DFT results

| crystal | symmetry | system | method | remark | result |
|---|---|---|---|---|---|
| GaAs (gallium arsenide) | F-43m, no. 216 | Ni in an interstitial site at the Ga core of the sessile vacancy-type Frank partial, b = 1/3⟨111⟩, line direction ⟨110⟩, stacking fault on (111), lowest-energy core structure found, one defect per 16.0 Å of dislocation line | HSE06 on r2SCAN geometries | not checked against measurements | thermodynamically stable defect charge state at the core, midgap Fermi level 1 e; stable q (bulk site, EF − EV = Eg/2) 0.00 e; charge transition level ε(+1/0) in the bulk, relative to the VBM 0.60 eV |
| MoSi2 | I4/mmm | antisite disorder, long-range order parameter 0.50, where 1 is ordered and 0 random, begun with parallel moments, atoms at rest, averaged over directions, two spin channels in parallel | r2SCAN + Kubo-Greenwood on PBEsol geometries | not checked against measurements; the true value may be far higher, owing to localization; the host has few or slow carriers, so it may be off severalfold; run without spin, though such a defect may be magnetic; the lattice partly rebuilt itself on relaxing; a cell changed shape, which a film might not allow; this functional tends to overestimate metals' moments; relaxed without spin | residual (zero-temperature) resistivity 309 uOhm cm |
| near-interfacial F_i defect in an a-Al2O3/a-InGaZnO4 stack | - | host a-Al2O3, depth from interface 1: 0.2 Å, bonded neighbors: 2 Al at q = +1, 3 Al at q = -1 | TASK | one site in one model; one charge is only metastable; the glass itself may hold the carrier; includes a wider rearrangement of the stack; involves a charge at which the stack's own anions bond to each other; the defect moves or rebonds away from this site; the same calculation in HSE06 missed its lab check | (+1/0) charge transition level above the a-InGaZnO4 VBM -0.20 eV; (+1/-1) charge transition level above the a-InGaZnO4 VBM -0.17 eV |
| amorphous GaZnO_x (Ga/Zn = 1/5) | - | Ga atom (neighbours O at 1.84, 1.85 and 1.86 Å; H at 1.62 Å; nearest metal Zn at 3.01 Å; 1.62 Å from the defect) at an O vacancy holding one H (charge +1; as H on metal; the missing O was bonded to 2 Ga and 1 Zn; nearest metals Ga at 1.7 Å, Zn at 2.0 Å, Ga at 2.9 Å, Zn at 3.1 Å and Ga at 3.4 Å) | r²SCAN | such values missed their lab check; a learned potential made the glass | ⁷¹Ga C_Q 7.8 MHz; asymmetry ηQ of the quadrupole coupling tensor 0.76 |
| adsorbate-free Ru(0001) | - | Ru atom (in C7H9Ru; bonded to 5 C, and to 3 Ru of the surface) of the adsorbed product of the step Ru(EtCp)2 → Ru(EtCp)* + EtCp*, areal coverage of 0.99 per square nanometer | r2SCAN on r2SCAN+rVV10 geometries | the product may have lower forms | initial-state Bader charge of Ru (no core hole) 0.18 e; atoms-in-molecules (AIM) charge on Ru with the core vacancy present and its charge counted -0.11 e; adsorbate's uptake of Bader electrons in response to core ionisation (overstates the charge transfer) 1.18 |
| Si2Cl6(a) → SiCl2SiCl3(a) + Cl(a) on Si-terminated NbSi2(10-12) predosed to a coverage of 13.7 F atoms/nm² | - | 1.53 nm² surface supercell | harmonic transition-state theory on optB88-vdW//rev-vdW-DF2 | the same calculation in rev-vdW-DF2 missed its lab check on clean surfaces' barriers; the surface itself rearranges; may include a further rebuilding of the surface; may be too fast, as any rise to the separated fragments isn't counted | log10 k_fwd (s⁻¹) at 200 °C -9.6; log10 k_fwd (s⁻¹) at 300 °C -5.8; log10 k_fwd (s⁻¹) at 400 °C -3.2; decadic logarithm of the reactive sticking coefficient at 300 °C in the absence of blocking by the layer -16.5 |
| bare amorphous InGaZnO4 | - | one impact of a neutral 25 eV Ar atom, incident along the normal, aimed at a point 0.1 Å from the middle of the widest gap between the top atoms, on a line that passes 1.13 Å from O 1.8 Å below the top and 1.83 Å from Zn 2.4 Å below the top, slab at 0 K, depths below the host's highest atom, negative above it | r2SCAN molecular dynamics | the total energy wasn't well conserved; one trajectory, not a mean; a learned potential made the glass | ΔE_pot at 43.9 fs 7.47 eV; ΔE_pot at 53 fs 8.82 eV; ΔE_pot at 74.9 fs 13.78 eV; ΔE_pot at 110.2 fs 12.55 eV; ΔE_pot at 193.8 fs 12.54 eV; ΔE_pot at 298 fs 11.40 eV |
| (100) surface of Si0.5Ge0.5 in the 2×1 reconstruction with one H at each end of every dimer | - | etch step (*Ge)2(*SiH)Ge• + IF5(g) → (*Ge)2(*SiH)GeF + IF4(g) (the dangling bond taking F from IF5), 1.22 nm² supercell | RPBE//r2SCAN+rVV10 | r2SCAN+rVV10 missed its lab check on barriers; a barrierless path may exist; one random arrangement of the alloy; other bonds change too; semilocal DFT tends to lower or remove radicals' barriers | reverse activation energy relative to the adsorbed products 2.20 eV; ΔE_overall (maximum of later-state minus earlier-state energy, incl. desorption) 1.06 eV |